Calculated properties

At the DFT (PBE) level, BrNb4P(110) surface (No. 99) (7.1 Å film) shows an average distance from each atom to its closest neighbor of 2.597 Å, a z_max − z_min of the slab's atomic positions of 6.339 Å and a shortest interatomic contact of 2.444 Å. At the hybrid DFT (HSE06) level, Ag_Zn in HgSeTeZn (No. 160) (1 in 7) shows a maximum spin magnetic moment on a single atom of 0.150 μB. According to vdW-DF2, P_N in rock salt zirconium mononitride (No. 225) (6.25% P) has an average DOS within approximately ±0.4 eV of the Fermi level of 0.334 states/eV per atom. At the DFT (PBEsol) level, Fe_Ru in face-centered cubic ruthenium metal (1 in 27) shows a cell length a of 3.759 Å, a doped-site bond distance d_avg, averaged over the 12 nearest neighbours of 2.651 Å and a relative change in mean atomic volume of -0.580 %. According to DFT-LDA, Al6Ga(100) surface (No. 12) (14.1 Å film) has an average DOS within approximately ±0.2 eV of the Fermi level of 0.428 states/eV per atom. According to DFT (PBE), ordered In0.5Ga0.5Sb (No. 31) has an E_f of -0.13 eV per atom. At the DFT (r2SCAN) level, the (001) surface of YB12 (Fm-3m) (3.7 Å film) shows an average DOS within approximately ±0.2 eV of the Fermi level of 0.332 states/eV per atom. According to PBE+D3(BJ), CdMgSTe(11-20) surface (No. 156) (8.6 Å film) (remark: doubtful: it includes the strain energy of another functional's geometry) has a surface energy per unit area of 0.40 J/m². At the SevenNet-l3i5 (machine-learned potential) level, v_Si^× (site 1 of 2) in ordered Ge0.25Si0.75O2 (No. 10) (48-atom cell, from the pure elements) shows an energy of formation of 13.96 eV. According to DFT (PBEsol), v_B^× in B4C2La (No. 123) (28-atom cell) has an average DOS within approximately ±0.4 eV of the Fermi level of 0.251 states/eV per atom. At the DFT (PBEsol) level, the (001) surface of TiO2(B) (C2/m) (18.8 Å film) shows an average distance from each atom to its closest neighbor of 1.850 Å, a z_max − z_min of the slab's atomic positions of 17.13 Å and a shortest interatomic contact of 1.762 Å. According to DFT (r2SCAN), In substituting for Ru in RuTe2 (Pa-3) (12.5% In) has an average DOS within approximately ±0.4 eV of the Fermi level of 0.291 states/eV per atom.